Calculated properties

| Crystal | Symmetry | System | Functional | Result |
|---|---|---|---|---|
| Hf₂TiInN | P4/mmm | - | r²SCAN | cell parameter a 4.527 Å; c-axis lattice parameter 4.055 Å |
| Sc5AlN6 | P-3m1 | Cd substituting for Sc (site 3 of 3), 1 in 20 | r²SCAN | cell parameter a 3.142 Å; c-axis lattice parameter 15.35 Å; doped-site bond distance d_avg, averaged over the 6 nearest neighbours 2.346 Å; relative change in volume per atom 0.731 % |